| formula | case | functional | remark | core-level In 3d binding-energy shift (relative to its element's mean in the defect-free film, mean over 17 sites where that is In) [eV] | core-level In 3d binding-energy shift (relative to its element's mean in the defect-free film, lowest of 17 sites where that is In) [eV] | core-level In 3d binding-energy shift (relative to its element's mean in the defect-free film, highest of 17 sites where that is In) [eV] | core-level In 3d binding-energy shift (relative to its element's mean in the defect-free film, mean over the 12 sites where it's bonded to 4 O and 1 H) [eV] | core-level In 3d binding-energy shift (relative to its element's mean in the defect-free film, mean over the 5 sites where it's bonded to 5 O and 1 H) [eV] |
|---|---|---|---|---|---|---|---|---|
| a-InZnO (In:Zn = 2:1) | nearest metal to an H on metal at an O vacancy holding one H (charge +1) | r²SCAN ΔSCF | not checked against measurements; a learned potential made the glass; without the cell's charged background, about 0.2 eV higher per unit of positive charge; some sites aren't minima in HSE06; some sites include a lasting rearrangement of the glass | 0.08 | -0.38 | 0.52 | 0.16 | -0.12 |